Simulation summary

We ran HSE06 hybrid DFT on Ca2Pt2Pd2P3 (I-4m2, no. 119) and found that its density of states within about 0.4 eV of the Fermi level is 0.267 states/eV per atom.